| Formula | System | Theory | H-O Mayer bond order (longer reacting bond in the second reactant) |
|---|---|---|---|
| the gas-phase reaction Hf(CH3)2Cp2 + HOSiH2OSiH2OH → Hf(OSiH2OSiH2OH)(CH3)2Cp + CpH | second reactant: a molecular model of a pair of neighbouring silanols; surface modeled: silica | ωB97X-D3(BJ) | 0.93 |